Sulfur at the silicon position in 4H-SiC (k configuration on the Si sublattice, M(q = +2) = 0 μ_B, M(q = +1) = 1 μ_B) was studied in HISS + one-dimensional multiphonon theory with HSE06 coupling (remark: the same atoms are lower as another defect; from an extrapolated curve; such values missed their lab check badly, and real capture can be far faster), where its electron trapping cross-section at 300 K, direct multiphonon mechanism, trap charge +2 before capture equals 8e-14 cm². The oxygen self-interstitial in baddeleyite-type HfO2 (total magnetic moment 1 μB for q = -1 and 0 μB for q = -2) was studied in HSE06 + one-dimensional multiphonon theory (remark: one charge is never the lowest (negative U); such values missed their lab check badly, and real capture can be far faster), where its electron trapping cross-section at 300 K, direct multiphonon mechanism, trap charge -1 before capture equals 2.1e-21 cm², its electron trapping cross-section at 150 K, direct multiphonon mechanism, trap charge -1 before capture equals 1.8e-23 cm², its electron trapping cross-section at 450 K, direct multiphonon mechanism, trap charge -1 before capture equals 3.9e-20 cm², its electron capture coefficient Cn at 300 K by direct multiphonon capture, initial charge state -1 equals 2e-14 cm³/s and its thermal activation energy of σn near 300 K, electron capture at q = -1 equals 0.19 eV. Tungsten at the silicon position in zinc-blende Si0.5Ge0.5 [F-43m, #216] (alloy with ordered site occupancy, spin-only moment 2 μ_B at charge state 0, 1 μ_B at charge state -1) was studied in r2SCAN + one-dimensional multiphonon theory with HSE06 coupling (remark: the same atoms are lower as another defect; the spin is unsure; one charge would lose its carrier to a band; such values missed their lab check badly, and real capture can be far faster), where its electron trapping cross-section at 300 K, direct multiphonon mechanism, trap charge 0 before capture equals 6.5e-18 cm². Within HSE06 + one-dimensional multiphonon theory, interstitial nitrogen in diamond cubic Si (total magnetic moment 0 μB for q = +1 and 1 μB for q = 0) (remark: such values missed their lab check badly, and real capture can be far faster) is found to have a direct multiphonon hole capture cross-section at 300 K, charge state 0 of 8e-19 cm², a direct multiphonon hole capture cross-section at 150 K, charge state 0 of 1.1e-19 cm², a direct multiphonon hole capture cross-section at 450 K, charge state 0 of 3.1e-18 cm², a direct multiphonon hole capture coefficient at 300 K for the defect in charge state 0 of 1.2e-11 cm³/s and an apparent activation energy Eσ for hole capture at charge 0, from the cross-section near 300 K of 0.09 eV. Within DD-r2SCAN + one-dimensional multiphonon theory with HSE06 coupling, a vacancy of Zn next to interstitial H in InGaZnO4 [P2/m] (with its cations ordered, net spin 1 μB at charge 0 and 0 μB at charge -1) (remark: one charge is never the lowest (negative U); such values missed their lab check badly, and real capture can be far faster) is found to have an electron trapping cross-section at 300 K, direct multiphonon mechanism, trap charge 0 before capture of 2.2e-19 cm². Within DD-r2SCAN + one-dimensional multiphonon theory with HSE06 coupling, cobalt at the gallium position in wurtzite GaN [P63mc, #186] (total magnetic moment 4 μB for q = 0 and 3 μB for q = -1) (remark: from an extrapolated curve; other routes probably dominate; such values missed their lab check badly, and real capture can be far faster) is found to have a direct multiphonon hole capture cross-section at 300 K, charge state -1 of 2e-20 cm². Interstitial hydrogen in wurtzite AlN [P63mc, #186] (total magnetization (μB): 0 for q = +1, 1 for q = 0, metastable minimum for q = 0) was studied in HSE06 + one-dimensional multiphonon theory (remark: one charge is never the lowest (negative U); from an extrapolated curve; near or past the s-wave limit, so it only shows fast capture; such values missed their lab check badly, and real capture can be far faster), where its electron trapping cross-section at 300 K, direct multiphonon mechanism, trap charge +1 before capture equals 1.3e-14 cm², its electron trapping cross-section at 150 K, direct multiphonon mechanism, trap charge +1 before capture equals 5e-15 cm², its electron trapping cross-section at 450 K, direct multiphonon mechanism, trap charge +1 before capture equals 2.6e-14 cm², its electron capture coefficient Cn at 300 K by direct multiphonon capture, initial charge state +1 equals 2.9e-07 cm³/s and its thermal activation energy of σn near 300 K, electron capture at q = +1 equals 0.05 eV. Within HSE06 + one-dimensional multiphonon theory, palladium at the silicon position in alpha-quartz SiO2 (total magnetic moment 1 μB for q = +1 and 2 μB for q = 0) (remark: the spin is unsure; a lower state was found; such values missed their lab check badly, and real capture can be far faster) is found to have a direct multiphonon hole capture cross-section at 300 K, charge state 0 of 1.3e-15 cm², a direct multiphonon hole capture cross-section at 150 K, charge state 0 of 1.9e-15 cm², a direct multiphonon hole capture cross-section at 450 K, charge state 0 of 9.7e-16 cm², a direct multiphonon hole capture coefficient at 300 K for the defect in charge state 0 of 7.3e-09 cm³/s and an apparent activation energy Eσ for hole capture at charge 0, from the cross-section near 300 K of -0.02 eV. Within r2SCAN + one-dimensional multiphonon theory with HSE06 coupling, manganese at the silicon position in beta-Si3N4 (total magnetic moment 3 μB for q = 0 and 4 μB for q = -1) (remark: from an extrapolated curve; other routes probably dominate; such values missed their lab check badly, and real capture can be far faster) is found to have a direct multiphonon hole capture cross-section at 300 K, charge state -1 of 9.9e-15 cm². Within DD-r2SCAN + one-dimensional multiphonon theory with HSE06 coupling, the aluminum vacancy in sapphire (Al2O3) (total magnetization (μB): 2 for q = -1, 1 for q = -2, metastable minimum for q = -1) (remark: from an extrapolated curve; near or past the s-wave limit, so it only shows fast capture; such values missed their lab check badly, and real capture can be far faster) is found to have a direct multiphonon hole capture cross-section at 300 K, charge state -2 of 1.8e-15 cm². A vacancy of O in HfZrO4 [Pc] (on the O site with 2 Hf + 2 Zr neighbours at a mean 2.19 Å, net spin 1 μB at charge -1 and 0 μB at charge -2) was studied in r2SCAN + one-dimensional multiphonon theory with HSE06 coupling (remark: one charge would lose its carrier to a band; such values missed their lab check badly, and real capture can be far faster), where its electron trapping cross-section at 300 K, direct multiphonon mechanism, trap charge -1 before capture equals 4.4e-19 cm². Within r2SCAN + one-dimensional multiphonon theory with HSE06 coupling, tellurium at the oxygen position in monoclinic ZrO2 [P21/c, #14] (at the O site with 4 Zr neighbors (average distance 2.21 Å), spin moment 1 μB in the +3 charge state and 0 μB in the +2 charge state, with the +2 charge state in a metastable structure) (remark: it has rearranged away from the named sites; one charge is never the lowest (negative U); from an extrapolated curve; other routes probably dominate; such values missed their lab check badly, and real capture can be far faster) is found to have an electron trapping cross-section at 300 K, direct multiphonon mechanism, trap charge +3 before capture of 1.9e-17 cm².